Simulation summary

| Compound | System | Functional | q_Bader(Zn) [e] | Total Bader charge of the ligands [e] | Outward atomic displacement of Zn [Å] | Shortest Zn–surface bond length [Å] | Number of remaining Zn–surface bonds |
|---|---|---|---|---|---|---|---|
| clean wurtzite ZnO(101̄0) surface | top Zn atom (originally bonded to 3 O) carrying 1 acnac (the surface has 1 H on its O atoms; acnac = 4-iminopent-2-en-2-olate), 1.34 nm² supercell | r2SCAN+rVV10 | 1.31 | -0.63 | 0.34 | 1.90 | 3 |